tetragonal BePbN2 (#122) / HSE06 / calculated bandgap energy: 1.2 eV
monoclinic Fe3Si4 (#12), in the ferromagnetic phase / PBEsol / calculated bandgap energy: 0.0 eV
Ag2HfBr5I (I4mm) / LDA / calculated bandgap energy: 1.3 eV
monoclinic As2SSe2 (#12), under 2 GPa pressure / MN12-SX / calculated bandgap energy: 1.3 eV [expt.: As2SSe2 (amorphous) at ambient pressure: optical gap = 1.62 eV (298 K, photon energy where absorption coefficient is about 8 cm-1, optical transmission)]